the manganese cobalt indium nitride MnCo2InN (P4/mmm, No. 123) (+1.6% axial strain in the [001] direction) was studied in mBEEF, where its calculated band gap equals 0.00 eV.
the manganese gallium germanide Mn5Ga2Ge (I-4m2, No. 119) (biaxially strained by +2% in the (001) plane) was studied in PBEsol (remark: not the ground state; doubtful: the cells may be in different spin or electronic states, so their differences needn't come from the stated change), where its lattice constant c equals 13.85 Å, its density equals 8.139 g/cm³, its mean distance to the nearest neighbour equals 2.548 Å, its shortest distance from Mn to its first shell of neighbours equals 2.536 Å, its longest distance from Mn to its first shell of neighbours equals 2.678 Å and its strain normal to the (001) plane equals -2.092 %.
Within PBEsol, CSi4 (Imm2, No. 44) is found to have a formation energy of 0.15 eV per atom.
Al6N3P2As (Pmm2, No. 25) was studied in r²SCAN, where its lattice constant a equals 3.056 Å, its lattice constant b equals 4.744 Å, its lattice constant c equals 10.28 Å, its density equals 3.797 g/cm³, its mean distance to the nearest neighbour equals 2.132 Å and its shortest distance from Al to its first shell of neighbours equals 1.948 Å.